Compound & Symmetry & Theory & Result \\
\hline
Pt6SiGe2 & P-6 & SevenNet-0 (machine-learned potential) & highest phonon frequency at q = 0 for the cell used in the calculation 363.4 cm^-1 \\
SnSiC2 & P-4m2 & PET-OMAD-S (machine-learned potential) & highest phonon frequency at q = 0 for the cell used in the calculation 716.0 cm^-1; ΔH_mix relative to SiC (F4̄3m) and SnC (F4̄3m) 106.5 meV atom⁻¹ \\
cubic ordered ZnSe₀.₇₅S₀.₂₅ & P4̄3m, No. 215 & PET-MAD-S 1.6 (machine-learned potential) & highest phonon frequency at q = 0 for the cell used in the calculation 280.5 cm^-1; ΔH_mix relative to ZnS (F4̄3m) and ZnSe (F4̄3m) 7.934 meV atom⁻¹ \\
cubic Ag₄AuCu₇Sn₄ & P4̄3m, No. 215 & PET-OMat-S (machine-learned potential) & highest phonon frequency at q = 0 for the cell used in the calculation 176.7 cm^-1 \\